Simulation summary

[DFT (r2SCAN)] Gd4BiSbO4 (P4/mmm), 1 + 1 superlattice: E_form = -2.87 eV per atom
[PET-OMat-S (machine-learned potential)] ScAuCd (P4/mmm): E_form = -0.51 eV per atom
[DFT-PBEsol] VFe2Ni2 (C2/m) (remark: not the ground state; doubtful): E_form = -0.08 eV per atom
[vdW-DF-cx] Zn4Au4LuYMg2 (P2/c), superlattice with a 2 + 2 repeat (remark: doubtful: it includes the strain energy of another functional's geometry): E_form = -0.55 eV per atom